- monoclinic Pd₂Sb₂Sr (P2₁/m, no. 11): r²SCAN dip position in the reflection spectrum 460 nm, reflectance at the dip minimum 21 %